Simulation summary

aqueous conversion of [Cu(C2O4)2(H2O)]²⁻ (square pyramidal, doublet, ligand bound by 4 carboxyl O) to [Cu(C2O4)2(H2O)2]²⁻ (octahedral, doublet, ligand bound by 4 carboxyl O), balanced by liquid water; ligand, in any protonation state: oxalate by PBE0-D3(BJ)/SMD//B3LYP-D4 with no outer waters (remark: not checked against measurements) -> standard Gibbs free energy change at 25 °C 31.1 kJ mol⁻¹
slab model of the tetragonal HfO$_2$ (001) surface (P42/nmc, free-standing, 6 cation layers), planes indexed using lattice constants 3.6, 3.6, 5.2 Å, after adsorption of 2 HF on each face of the 25 Å² cell by LDA on r²SCAN+rVV10 geometries (remark: not checked against measurements; it may have no barrier to the lower form; only metastable) -> surface formation energy (mean of both faces, relative to the crystal and free HF at 0 K) -0.88 J/m², E$_{form}$ from bulk monoclinic P21/c and free molecular HF at 0 K -118.7 meV per cation, mean HF uptake energy per molecule, relative to the adsorbate-free film (negative if downhill) -2.087 eV